Crystal & Symmetry & Case & Method & Result \\
\hline
Ca2Ni4ZnP3 & #115 & neutral P vacancy (5-fold site), supercell of 30 atoms & DFT (PBEsol) & N(E) within ~0.4 eV of EF 0.507 states/eV per atom \\
TaTi3C4 & #221 & - & rev-vdW-DF2 & N(E) within ~0.4 eV of EF 0.263 states/eV per atom \\
TaCo7 & #225 & neutral Ta vacancy, supercell of 32 atoms & r2SCAN meta-GGA & N(E) within ~0.4 eV of EF 0.760 states/eV per atom; near-EF spin polarization -66.87 %; net magnetic moment of the simulation cell (spin only) 43.13 Bohr magnetons; largest local magnetic moment (spin contribution) 2.074 Bohr magnetons \\
L10 NiPt & - & Ge at the Pt position, on 1 of 16 sublattice sites & r2SCAN meta-GGA & N(E) within ~0.4 eV of EF 0.926 states/eV per atom; near-EF spin polarization -56.83 %; net magnetic moment of the simulation cell (spin only) 19.35 Bohr magnetons; largest local magnetic moment (spin contribution) 0.980 Bohr magnetons \\
TiCrC2 & #194 & - & vdW-DF3-opt1 & N(E) within ~0.4 eV of EF 0.240 states/eV per atom \\
ordered PtS0.25Se1.75 & #156 & I at the Se position (site 1 of 7), on 1 of 21 sublattice sites & r²SCAN+D3(BJ) & N(E) within ~0.4 eV of EF 0.265 states/eV per atom \\
Ti4C3O & #65 & - & DFT (PBEsol) & N(E) within ~0.4 eV of EF 0.316 states/eV per atom \\
Sc2TiNbGe2 & #115 & - & MS1 & N(E) within ~0.4 eV of EF 0.694 states/eV per atom \\